DFT results

With transition-state theory on HSE06-D3(BJ) on r2SCAN+rVV10 geometries, we obtain for one H2 molecule on free-standing graphene with a 21.8° tilt boundary of pentagons and heptagons (remark: not checked against measurements; rough, by a factor of ten or more; no tunnelling) a log10 of the rate of crossing the barrier through the sheet in s⁻¹ (per opening, from the gas at 1 bar, 25 °C) of -123.9 and a log10 of the rate of crossing the barrier through the sheet in s⁻¹ (per opening, from the gas at 1 bar, 400 °C) of -51.5.